Simulation summary

At the HSE level, Ni incorporated on the Pd sublattice (6-fold site) in As2 Pd7 Te2 Zn1 in C2/m, no. 12 (1 in 28) (remark: doubtful: it includes the strain energy of another functional's geometry) shows a ΔE_sub of 0.46 eV. According to r²SCAN, W incorporated on the Mo sublattice (next to 4 Nb and 4 Ta) in Mo4 Nb3 Ta1 in Pmmm, no. 47 (1 in 16) has a ΔE_sub of 0.19 eV. According to r²SCAN, Yb incorporated on the Ba sublattice in cubic perovskite BaNbO₃ in Pm3̄m, no. 221 (1 in 8) has a ΔE_sub of 1.04 eV. At the r²SCAN level, Cd incorporated on the Cu sublattice (site 1 of 2) in kesterite CZGeS (1 in 8) shows a ΔE_sub of 0.89 eV. At the GGA-PBEsol level, Zn incorporated on the In sublattice in Au1 In2 Ni2 in P4/mbm, no. 127 (1 in 12) shows a ΔE_sub of 0.30 eV. According to r²SCAN+rVV10, Pt incorporated on the Co sublattice in Co1 Ge2 Ru1 Sr1 in I4̄m2, no. 119 (1 in 5) has a ΔE_sub of -1.56 eV. According to PET-OMat-S (machine-learned potential), Sc incorporated on the Y sublattice in Ga1 Te1 Y2 in R3̄m, no. 166 (1 in 14) has a ΔE_sub of 0.41 eV. According to rev-vdW-DF2, Pb incorporated on the In sublattice (site 6 of 6) in In6 S1 Se3 Te2 in P3m1, no. 156 (1 in 18) (remark: doubtful) has a ΔE_sub of 1.01 eV. At the LDA level, Ca incorporated on the Mg sublattice (2-fold site) in Au2 Ba1 Mg5 in Immm, no. 71 (1 in 20) (remark: doubtful: it includes the strain energy of another functional's geometry) shows a ΔE_sub of 0.12 eV. According to r²SCAN, Ta incorporated on the Ti sublattice in titanium disilicide in C2/c, no. 15 (1 in 10) has a ΔE_sub of 0.72 eV. According to PET-OMAD-S (machine-learned potential), Ba incorporated on the Sr sublattice (next to 4 Ag and 3 Ga) in Ag1 Ga1 Sr2 in P2₁/m, no. 11 (1 in 16) has a ΔE_sub of 0.10 eV. At the HSE level, Ge incorporated on the P sublattice (next to 4 Ga) in Ga2 In1 P2 Sb1 in Imm2, no. 44 (1 in 10) shows a ΔE_sub of 1.09 eV. According to HSE, P substituting for As (site 2 of 2) in Ti3Ni4As4 in I-42m (1 in 12) (remark: doubtful: it includes the strain energy of another functional's geometry) has a ΔE_sub of -0.27 eV. At the GGA-PBEsol level, Ta incorporated on the Ti sublattice in ordered inverse spinel dizinc titanate (1 in 4) shows a ΔE_sub of 1.40 eV. At the mBEEF level, Bi substituting for Se in SnSe in I4/mmm (1 in 18) (remark: doubtful: it includes the strain energy of another functional's geometry) shows a ΔE_sub of 1.54 eV. At the r²SCAN level, Ti incorporated on the vanadium sublattice in Ru3 V2 in I4/mmm, no. 139 (1 in 10) shows a ΔE_sub of -0.75 eV. At the LDA level, Se substituting for Te (site 3 of 3) in GeBi4STe6 in P-3m1 (1 in 18) shows a ΔE_sub of -0.17 eV. At the rev-vdW-DF2 level, Sc substituting for Mo in β-MoB2 in R-3m (1 in 8) (remark: doubtful: it includes the strain energy of another functional's geometry) shows a ΔE_sub of -0.67 eV. At the r²SCAN level, Ag incorporated on the Zn sublattice (next to 4 Al and 8 Zn) in Al1 Zn3 in P4/mmm, no. 123 (1 in 24) (remark: doubtful) shows a ΔE_sub of -0.08 eV. At the HSE level, Ni substituting for Pd (site 2 of 3) in RhPd3Te6 in R3 (1 in 12) shows a ΔE_sub of 0.54 eV. At the GGA-PBEsol level, Ge substituting for O (4-fold site) in Ca2Ga2O5 in Ima2 (1 in 20) shows a ΔE_sub of 8.52 eV. At the r²SCAN+SOC level, Zn incorporated on the Ga sublattice in Ca1 Ga1 Ge1 Rh2 in I4mm, no. 107 (1 in 5) (remark: doubtful: it includes the strain energy of another functional's geometry) shows a ΔE_sub of 0.86 eV. According to r²SCAN, Re incorporated on the Ta sublattice (next to 3 N and 3 O) in N1 O1 Ta1 in C2/m, no. 12 (1 in 12) (remark: doubtful: two programs disagree under PBEsol) has a ΔE_sub of 5.51 eV. At the optB86b-vdW level, As incorporated on the S sublattice in Al1 Cu1 S1 Se1 in Cc, no. 9 (1 in 10) (remark: doubtful: it includes the strain energy of another functional's geometry) shows a ΔE_sub of 2.24 eV.